Computed values

Formula & Symmetry & Case & Theory & Remark & Result \\
\hline
Te$_{2}$SeO$_{7}$ & Pmn2$_{1}$ & sheet, 1-layer & HSE06+D3(BJ) & - & calculated VBM–CBM gap 4.57 eV \\
Hf5Rh4Zn & P4/mmm & (101) surface, 12.9 Å film & r²SCAN & - & D(E) averaged from about 0.2 eV below to about 0.2 eV above E$_{F}$ 0.695 states/eV per atom \\
Au$_{7}$Ag$_{5}$ & C2/m & neutral vacant Ag site (next to 2 Ag and 10 Au), supercell of 36 atoms, under gold-rich conditions & r2SCAN+SOC & doubtful: it includes the strain energy of another functional's geometry & formation energy 0.62 eV \\
CaAuInGa(100) surface & C2/m & 15.6 Å slab & BEEF-vdW & - & D(E) averaged from about 0.2 eV below to about 0.2 eV above E$_{F}$ 0.351 states/eV per atom \\
ordered PtS$_{0.5}$SeTe$_{0.5}$ & Cm & - & r2SCAN+D3(BJ) & - & D(E) averaged from about 0.4 eV below to about 0.4 eV above E$_{F}$ 0.192 states/eV per atom \\
VCrFeSi(110) surface & F$\bar{4}$3m & 4.0 Å slab & r2SCAN+SOC & doubtful: it includes the strain energy of another functional's geometry & γ$_{surf}$ 2.12 J m-2 \\
yttrium fluoroselenide(101) surface & P4/nmm & 10.1 Å slab & r²SCAN & - & EA 2.41 eV \\
MoSi2-type Ti$_{2}$Pd & - & As atom occupying a Pd lattice site, 1-in-9 replacement & r2SCAN+D3(BJ)-ATM & - & substitution energy -0.47 eV \\
HfCu2In & Fm-3m & (110) surface, 8.9 Å film & LDA & - & D(E) averaged from about 0.2 eV below to about 0.2 eV above E$_{F}$ 0.477 states/eV per atom \\
Cu4Pt4Au & Imm2 & - & PBEsol & - & volume per atom 13.7 Å^3/atom \\
Ti$_{4}$Fe$_{2}$PdPtSb$_{4}$ & I$\bar{4}$ & - & evGW0@r2SCAN & - & calculated VBM–CBM gap 0.97 eV \\
SrRhBi & P2$_{1}$/m & - & r²SCAN & - & D(E) averaged from about 0.2 eV below to about 0.2 eV above E$_{F}$ 0.438 states/eV per atom \\